Calculated properties

According to LAK, AlCuAgSc (space group F-43m) has a mean atomic volume of 17.0 Å³/atom.